First-principles data

DFT-LDA predicts that AgCd2GaTe4 in I-42m (remark: doubtful: the gap is so narrow that the bands may be inverted) has an electron effective mass m* of 0.03 m_0.

GGA-PBEsol predicts that Na2CdPb in F-43m has a formation energy per atom of -0.2 eV per atom.

HSE predicts that Rb2SO2F4 in I4/mmm has a computed smallest direct gap of 6.464 eV, a G_Hill of 8.43 GPa, an isotropic Young's modulus in the Voigt–Reuss–Hill (VRH) scheme of 22.07 GPa, a ν_VRH of 0.309, a longitudinal wave velocity of the polycrystalline aggregate of 3.032 km s⁻¹ and a polycrystalline transverse sound velocity of 1.593 km s⁻¹.

PET-MAD-S 1.6 (machine-learned potential) gives Ga2S2Te in Cc (uniaxially strained by -3% along [100]) a lowest zone-centre optic mode frequency (negative when imaginary) of 56.12 cm^-1.

GGA-PBEsol gives hafnium(IV) nitride in C2/m (-2.25% (001) biaxial strain) (remark: without LO-TO splitting) a maximum zone-center phonon frequency (no LO-TO splitting) of 766 cm^-1.

HSE12 predicts that Ti5Pt3 in Im-3m has a density of states N(E) averaged over approximately E_F ± 0.2 eV of 0.555 states/eV per atom.

GGA-PBEsol gives Ta7NbPt2 in Amm2 a longitudinal wave velocity of the polycrystalline aggregate of 4.167 km s⁻¹, a polycrystalline transverse sound velocity of 1.814 km s⁻¹ and a θ_D from the mean sound velocity of 236.9 K.

GGA-PBEsol gives HgZn4S2Se3 in R3m (remark: without LO-TO splitting) a maximum zone-center phonon frequency (no LO-TO splitting) of 326 cm^-1.

DFT-LDA predicts that aluminum phosphide in P4_2/mnm (+3% (100) biaxial strain) has a strain-induced change in total energy of 14.63 meV per atom and an average in-plane normal stress (+ tensile, − compressive) of 4.009 GPa.

HSE predicts that InGa4AsSb4 in R3m has a formation energy per atom of -0.2 eV per atom.

MACE-MPA-0 (machine-learned potential) predicts that ZrNiCuAl in F-43m has a mean atomic volume of 15 Å3/atom.

r²SCAN gives MgCu2B2 in I4/mmm (remark: doubtful: two programs disagree under PBEsol) a ρλ perpendicular to the c-axis of 11.87 10⁻¹⁶ Ω m².